According to HSE06, substitutional Ga on Ge or Si sites at the Si0.5Ge0.5/Si(110) interface (1.19×10¹⁴ per cm²) (remark: the alloy is an ordered stand-in) has a segregation energy (from the interior of Si) of -0.29 eV, a segregation energy (from the interior of Si0.5Ge0.5) of 0.04 eV and a partition energy (inside Si0.5Ge0.5 less inside Si) of -0.33 eV.